Computed values

B3LYP-D4/C-PCM predicts that Ge–Si bond scission in aqueous GeH(SiH3)(OH)-SiH3, a molecular model of SiGe, by H2O with the aid of NH3 (3 extra explicit H2O, [etchant] = 1 M, associative pathway) (remark: this method missed its lab check; ωB97M-V's barriers for Ge and SiGe are far above those from measured etch rates) has a Gibbs energy rise at 25 °C (between the two points that set ωB97M-V's barrier) of 123.3 kJ/mol.

B3LYP-D4/C-PCM predicts that Si–O bond cleavage in Si(OSiH3)(OH)F-OSiH3 (a cluster model of SiO2) by aqueous F⁻ in the presence of NH4⁺ (explicit solvation by 3 extra waters, 1 molar etchant in preassociated form, associative channel) (remark: this method missed its lab check) has a Gibbs energy rise at 25 °C (between the two points that set ωB97M-V's barrier) of 59.4 kJ/mol.